We ran r2SCAN+U on KV2O4(SeO3) (Pnma) and found that its net magnetic moment μ is 0.0 μ_B/atom.
We ran r2SCAN+rVV10 on K4NpPu3S8 (R-3m) and found that its valence band effective density of states N_v at 300 K is 5e+19 cm^-3, its valence-band separation E_v1 − E_v2 within the VBM spin channel is 0.04 eV and its splitting between the highest spin-up and highest spin-down valence states is 2.01 eV.
We ran DFT-r2SCAN on Ca4Au2Ge (R-3m) and found that its N(E_F) including spin-orbit coupling is 0.33 per eV per atom.
We ran r2SCAN+rVV10 on Rb4MnS4 (P42/nmc) and found that its calculated VBM-to-CBM gap of the insulating spin channel is 2.37 eV.